First-principles data

Task: estimate the the Wannier-Mott model (on r²SCAN's masses and permittivity) result for Na$_2$Ba$_3$Te$_2$F$_4$ (I4/mmm).
Answer: exciton binding energy E$_b$ (Wannier–Mott model) 0.340 eV and Wannier-Mott exciton radius 5.7 angstrom

Q: What does the Wannier-Mott model (on r²SCAN's masses and permittivity) give for CHAsO (P3m1)?
A: The exciton binding energy E$_b$ (Wannier–Mott model) is 0.117 eV and the Wannier-Mott exciton radius is 12.1 angstrom.

Task: estimate the the Wannier-Mott model (on r²SCAN's masses and permittivity) result for CsCuSnS$_3$ (P222$_1$).
Answer: exciton binding energy E$_b$ (Wannier–Mott model) 0.070 eV and Wannier-Mott exciton radius 16.0 angstrom